{"compound": "Ag4Al5", "space_group": "P-1", "method": "DFT (r2SCAN)", "volume [Å³ per atom]": 16.4}
{"compound": "Y-Mg-In compound Y5MgIn4", "space_group": "#123", "method": "DFT (r2SCAN)", "volume [Å³ per atom]": 26.6}
{"compound": "SrZnOTe", "space_group": "Pnma", "method": "DFT (r2SCAN)", "volume [Å³ per atom]": 23.7}
{"compound": "cesium rubidium lead fluoride CsRbPb2F6", "space_group": "#38", "method": "DFT (r2SCAN)", "volume [Å³ per atom]": 21.9}
{"compound": "Ba-Rh-In compound BaRhIn", "space_group": "#14", "method": "DFT (r2SCAN)", "volume [Å³ per atom]": 29.4}
{"compound": "potassium calcium manganese bromide K2CaMnBr6", "space_group": "#148", "method": "r2SCAN+U+rVV10", "volume [Å³ per atom]": 31.4}
{"compound": "lanthanum germanide La3Ge4", "space_group": "#71", "method": "DFT (r2SCAN)", "volume [Å³ per atom]": 25.7}
{"compound": "C16H12O5", "space_group": "P-1", "method": "r2SCAN+rVV10", "volume [Å³ per atom]": 8.8}
{"compound": "calcium aluminum sulfide CaAl2S4", "space_group": "#62", "method": "DFT (r2SCAN)", "volume [Å³ per atom]": 21.6}
{"compound": "Ca-Mg-Ag compound Ca6MgAg", "space_group": "#139", "method": "DFT (r2SCAN)", "volume [Å³ per atom]": 35.5}
{"compound": "TaNbCo", "space_group": "Fmmm", "method": "DFT (r2SCAN)", "volume [Å³ per atom]": 15.3}
{"compound": "Pd-Pt-Ag compound Pd2PtAg", "space_group": "#65", "method": "DFT (r2SCAN)", "volume [Å³ per atom]": 15.4}